Calculated properties

Crystal	Symmetry	Case	Functional	Remark	Result
gaseous InCl(NMe2)	-	name: chloro(dimethylamido)indium	ωB97X-D3(BJ)	-	distance between the indium and chlorine atoms 2.443 Å; distance between the indium and nitrogen atoms 2.712 Å; Cl–In–N valence angle 85 °
H_i in a-InGaZnO₄ (quench rate 270 K/ps)	-	mean across samples, E_F at CBM, reservoir ½H₂	HSE06	a learned potential made the glass; the activation energy is too high, to judge by measurements	E_form,min + E_mig (long-range), charge +1 0.26 eV
B-Nb2O5	C2/c	interstitial Zn	HSE06	a lower state may be missing; a further charge may be stable; this method missed its lab check	most positive thermodynamically stable charge state 2 e; lowest charge state that is stable 0.00 e
CH₃CO* + O* → CH₂CO* + OH* step on the (0001) surface of Ru	-	-	rev-vdW-DF2	not checked against measurements	ΔE_r (each adsorbed species calculated separately) 0.51 eV